YAlTeO6 (P-31c), Te antisite on the Al site
functional: hybrid DFT (HSE06)
charge-state transition level (+3/+1) referenced to the VBM: 2.64 eV
charge-state transition level (+3/+1) under the CBM: 3.00 eV

RbKS (Pnma), neutral K vacancy, K-rich
functional: r²SCAN+rVV10
E_f: 2.94 eV

CsSmSiS4 (P2_12_12_1), (001) surface, terminated by Cs over S
functional: r²SCAN+rVV10
surface energy per unit area: 0.25 J m-2

MnP-type NiSi (Pnma), dilute V impurity
functional: DFT (r2SCAN)
remark: it replaces Ni
enthalpy of dissolution per solute atom at saturation: 1.41 eV
volume change: 5.0 Å³ per solute atom
magnetic moment m of the solute: 0.6 μ_B

C12H12HoNaO12 (C222_1)
functional: r²SCAN+rVV10
exfoliation energy E_exf with the layer frozen at its bulk geometry: 246.9 meV/Å²
interlayer d-spacing of the bulk: 15.12 Å
d_min (interlayer, atom to atom): 1.59 Å

TiAu (P4/mmm), (100) surface, terminated by Ti over Au and, on the other side, terminated by Au over Ti
functional: DFT (r2SCAN)
average surface energy of the two slab faces: 1.82 J m-2
average tensile surface stress (τ11 + τ22)/2: 1.5 N/m

C8H12Li2N2O13 (P2_1/m), (10-1) surface, terminated by O over 2 H, from the bulk band edges
functional: hybrid DFT (HSE06)
E_vac − E_CBM: 3.97 eV

monoclinic ZrO2 (P21/c), Nb on Zr's site next to Y on Zr's site
functional: PBE0
binding energy of the complex for Nb_Zr^+1 + Y_Zr^0 ⇌ (Nb_Zr–Y_Zr)^+1 (energy cost of separating the pair): 0.14 eV
binding energy of the complex for Nb_Zr^+1 + Y_Zr^-1 ⇌ (Nb_Zr–Y_Zr)^0 (energy cost of separating the pair): 0.29 eV
binding energy of the complex for Nb_Zr^0 + Y_Zr^-1 ⇌ (Nb_Zr–Y_Zr)^-1 (energy cost of separating the pair): 0.07 eV
binding energy of the complex for Nb_Zr^-1 + Y_Zr^-1 ⇌ (Nb_Zr–Y_Zr)^-2 (energy cost of separating the pair): -0.13 eV

wurtzite AlN, interstitial Ru (Ru_i) diffusion, singly positive, unpaired electrons: 1
functional: hybrid DFT (HSE06)
remark: r2SCAN's barrier changed by +0.38 eV from the smaller supercell to the larger, so it may not be converged in the cell's size; The lowest form's or the saddle's largest moves, in the smaller cell and then in HSE06, add up to over 0.8 Å, so HSE06's value is less sure
migration barrier in the (0 0 1) plane: 1.63 eV

Ag3TaS4 (P-43m), Ni on Ta's site
functional: r²SCAN+rVV10 with HSE06 band edges
remark: further charges may be stable
zero-phonon line energy E_ZPL for capture of an electron by the defect with charge 0: 1.75 eV
reorganization energy for electron capture by the q = 0 defect: 0.14 eV
⟨ħω⟩ (e⁻ capture, initial q = 0): 33 meV
lower bound on the Huang–Rhys factor S for electron capture in charge state 0: 4.2
classical electron capture barrier for charge state 0: 4.64 eV
peak emission energy Eem for electron capture at charge 0 (if radiative): 1.61 eV

Cd3(AsO4)2 (P2_1/c), native O interstitial, in the growth environment that most promotes this defect
functional: r²SCAN with HSE06 band edges
formation energy in the +2 charge state with the Fermi level at the valence band maximum: 0.98 eV
formation energy in the +1 charge state with the Fermi level at the valence band maximum: 1.49 eV
formation energy in the 0 charge state with the Fermi level at the valence band maximum: 2.55 eV
formation energy in the -1 charge state with the Fermi level at the valence band maximum: 4.72 eV
formation energy in the -2 charge state with the Fermi level at the valence band maximum: 7.12 eV

cubic Y2O3 (Ia-3), Zr on Y's site next to a vacancy of Y
functional: hybrid DFT (HSE06)
remark: the host may rearrange around Zr_Y–v_Y(+1)
binding energy of the complex for Zr_Y^+1 + V_Y^0 ⇌ (Zr_Y–V_Y)^+1 (energy cost of separating the pair): 0.34 eV

La10Se19 (P4_2/n), N replacing Se, 8g site at (0.07, 0.61, 0.75), under growth conditions most favorable to the defect
functional: r²SCAN+rVV10 with HSE06 band edges
remark: further charges may be stable
formation energy in the +1 charge state with the Fermi level at the valence band maximum: 3.38 eV
formation energy in the -1 charge state with the Fermi level at the valence band maximum: 3.49 eV

AgCd2GaSe4 (I-42m), (001) surface, terminated by half a layer of Cd over 2 Se, from the bulk band edges
functional: r²SCAN+rVV10
E_vac − E_CBM: 4.60 eV

Mg2Ti3O8 (P63mc), Mg and Ti on each other's sites, charge: 0
functional: DFT (r2SCAN)
close anti-site pair energy: 0.06 eV

BaSO4 (Pnma), (100) surface, ending in O (out of 3 O) over S, 2 O (out of 3 O), BaO, BaO and 3 O
functional: DFT (r2SCAN)
surface energy per unit area: 0.69 J m-2

LuV2O6 (P-1), (100) surface, terminated by O over O and V, from the bulk band edges
functional: r²SCAN+U
E_vac − E_CBM: 5.41 eV

ZnGa2GeN4 (I-42m), vacancy on the Ge sublattice
functional: hybrid DFT (HSE06)
remark: further charges may be stable
charge-state transition level (+4/+3) referenced to the VBM: 0.38 eV
charge-state transition level (+4/+3) under the CBM: 2.61 eV
charge-state transition level (+3/+2) referenced to the VBM: 0.84 eV
charge-state transition level (+3/+2) under the CBM: 2.15 eV
charge-state transition level (+2/+1) referenced to the VBM: 1.06 eV
charge-state transition level (+2/+1) under the CBM: 1.93 eV

SrAs2O4 (C2), (60-1) surface, terminated by As (out of SrAsO) over O, AsO, O, SrAsO, O, AsO, O, SrO (out of SrAsO) and SrAsO, from the bulk band edges
functional: hybrid DFT (HSE06)
ionization energy: 6.75 eV

BaAu2(SO4)4 (C2/m), (100) surface, ending in 2 O over S2O2, from the bulk band edges
functional: hybrid DFT (HSE06)
ionization energy: 9.88 eV

ZrP2S7 (Fddd), (101) surface, ending in S over S
functional: r²SCAN+rVV10
occupied surface-state level above the bulk VBM: 0.26 eV
mean in-plane tensile surface stress: 0.0 N/m

Cu2CdSnSe3S (Cm), F replacing S
functional: r²SCAN with HSE06 band edges
charge-state transition level (+1/0) referenced to the VBM: 0.73 eV
charge-state transition level (+1/0) under the CBM: 0.01 eV

SrGeTeO6 (P312), Al on Ge's site
functional: r²SCAN with HSE06 band edges
remark: further charges may be stable
charge-state transition level (0/-1) referenced to the VBM: 1.90 eV
charge-state transition level (0/-1) under the CBM: 3.23 eV

Tm2Mn3Si5 (P4/mnc), (101) surface, ending in Tm2Si2 over 2 Si
functional: DFT (r2SCAN)
E_vac − EF: 3.73 eV